First-principles data

DFT-r2SCAN run on Ba2BrSb (R-3m) finished: magnetic moment = 0.00 μB per atom
DFT-r2SCAN run on cesium zirconium bismuth nitride CsZr12Bi8N8 (R-3m) finished: magnetic moment = 0.00 μB per atom
r²SCAN+rVV10 run on cadmium beryllium selenide Cd2Be3Se5 (C2) finished: magnetic moment = 0.00 μB per atom
r²SCAN+rVV10 run on Ag3S4Sb (C2) finished: magnetic moment = 0.00 μB per atom
DFT-r2SCAN run on calcium protactinium nitride Ca2PaN3 (C2/m) finished: magnetic moment = 0.00 μB per atom
r²SCAN+rVV10 run on Ag5Cs12CuSe4SnTa5Te20 (F222) finished: magnetic moment = 0.00 μB per atom
DFT-r2SCAN run on HfRuIn (I4mm) finished: magnetic moment = 0.00 μB per atom
DFT-r2SCAN run on thorium ditelluride (P-3m1) finished: magnetic moment = 0.00 μB per atom
DFT-r2SCAN run on W4O11 (P2/c) finished: magnetic moment = 0.00 μB per atom
HSEsol run on Sr7Sc16TeSe32 (C2/m) finished: magnetic moment = 0.00 μB per atom
DFT-r2SCAN run on titanium vanadium tungsten oxide TiV2WO10 (Pc) finished: magnetic moment = 0.00 μB per atom
DFT-r2SCAN run on intermetallic Y2PdAu (Fm-3m) finished: magnetic moment = 0.00 μB per atom
HSE06+D3 run on BaCuPTeZn (Pnma) finished: magnetic moment = 0.00 μB per atom
DFT-r2SCAN run on praseodymium ruthenium silicide PrRu2Si2 (Fddd) (remark: 4f moments left out) finished: magnetic moment = 0.00 μB per atom; vs expt.: PrRu2Si2 (I4/mmm): saturation moment per atom = 0.538 μB (bulk magnetization)
DFT-PBEsol run on As2OsSe (P2_1/c) finished: magnetic moment = 0.00 μB per atom
DFT-HSE06 run on Cs3F8Ga2H5N2 (P1) finished: magnetic moment = 0.00 μB per atom